the Σ3 (111)[1-10] symmetric tilt grain boundary in CsCl-type IrAl (tension ⊥ GB, T = 0 K, fixed lateral cell, 32-site bicrystal, min. width 4.2 Å, GB–GB distance 14 Å, E_cut 450 eV, ε vs. clean bicrystal length, tension > 0) was studied in r²SCAN, where its normal stress under 0% tensile strain equals -0.1 GPa, its normal stress under 3% tensile strain equals 10.0 GPa, its normal stress under 6% tensile strain equals 17.4 GPa, its normal stress under 9% tensile strain equals 22.9 GPa, its normal stress under 12% tensile strain equals 26.8 GPa and its normal stress under 15% tensile strain equals 29.2 GPa.

Within rev-vdW-DF2, substitutional Ga at the Mo site 1.1 Å below the Si-terminated (112) surface of tetragonal MoSi2 (optimized geometry has Ga off its nominal site) (remark: this method missed its lab check on pure metals) is found to have a ΔE_sub (Ga from GaH3(g) − 3/2 H2(g), Mo to Mo(s)) of 1.08 eV and a segregation energy E_seg with respect to the same type of site at a depth of 5.0 Å (negative if this site is favoured) of -1.08 eV.